## thermal ALD cycle IrH(PF3)4 / purge / O3 / purge for Ir on Ir(111), doses: 10 Pa for 2 s then 100 Pa for 10 s, with 5 s purges
a mean-field microkinetic model on optB88-vdW//rev-vdW-DF2 (worse than guessing on published processes) results
remark: this model missed its lab check; saturation is unsure, as dense layers rebuild the surface; self-limited growth
net Ir gain per ALD cycle at a substrate temperature of 100 °C: 4.9 atoms/nm²
net Ir gain per ALD cycle at a substrate temperature of 200 °C: 4.5 atoms/nm²
net Ir gain per ALD cycle at a substrate temperature of 300 °C: 6.0 atoms/nm²